DFT results

Crystal, Space group, Case, Method, Remark, Result
4H-SiC, -, "nearest-neighbor P_C–Sc_Si pair, global-minimum configuration found for each charge state", DD-r²SCAN, not checked against measurements, (0/+) thermodynamic transition level above the valence band edge 0.51 eV; pressure coefficient of ε(+1/0) − E_V 4 meV/GPa; pressure coefficient of the energy separation from the (+1/0) level up to the CBM -1 meV/GPa
MgO, -, "Re_Mg, M_tot = 2 μ_B at q = +3, M_tot = 3 μ_B at q = +2", r²SCAN, this method missed its lab check, (2+/3+) thermodynamic transition level above the valence band edge 0.43 eV; (2+/3+) thermodynamic transition level below the conduction band edge 5.26 eV
HfZrO4, Pc, "C on O's site, on the O site with 1 Hf + 2 Zr neighbours at a mean 2.11 Å, net spin 0 μB at charge 0 and 1 μB at charge -1, in a metastable form at charge -1", HISS, one charge is never the lowest (negative U); this method missed its lab check, (-/0) thermodynamic transition level above the valence band edge 3.70 eV; (-/0) thermodynamic transition level below the conduction band edge 2.80 eV
zinc-blende ZnS, F-43m, "vacancy of S, net spin 0 μB at charge 0 and 1 μB at charge -1", DD-r²SCAN, -, (-/0) thermodynamic transition level above the valence band edge 3.28 eV; (-/0) thermodynamic transition level below the conduction band edge 0.65 eV
GaN, -, "nearest-neighbor Al_Ga–Fe_Ga pair, M_tot = 5 μ_B at q = 0, M_tot = 4 μ_B at q = -1", DD-r²SCAN, -, (-/0) thermodynamic transition level above the valence band edge 3.04 eV; (-/0) thermodynamic transition level below the conduction band edge 0.65 eV
InGaZnO4, No. 10, "nearest-neighbor Sn_Ga–V_In pair, ordered cation arrangement, at the In site with 6 O nearest neighbours, mean distance 2.19 Å, net magnetization 2 μB in charge state +2 and 1 μB in charge state +1", HISS, the same atoms are lower as another defect; this method missed its lab check, (+/2+) thermodynamic transition level above the valence band edge 1.21 eV; (+/2+) thermodynamic transition level below the conduction band edge 2.84 eV
HfSiO4, No. 141, Pt_Hf, DD-RSH-CAM, "spin-orbit coupling matters here, and is left out; less sure for a partly filled d or f shell", (3-/2-) thermodynamic transition level above the valence band edge 6.45 eV; (3-/2-) thermodynamic transition level below the conduction band edge 2.44 eV; (4-/3-) thermodynamic transition level above the valence band edge 7.27 eV; (4-/3-) thermodynamic transition level below the conduction band edge 1.63 eV
cubic diamond (C), -, "nearest-neighbor Mg_C–V_C pair, M_tot = 1 μ_B at q = +1, M_tot = 0 μ_B at q = 0", HISS, the spin is unsure; may be a broken-symmetry spin state; this method missed its lab check, (0/+) thermodynamic transition level above the valence band edge 0.57 eV; (0/+) thermodynamic transition level below the conduction band edge 5.45 eV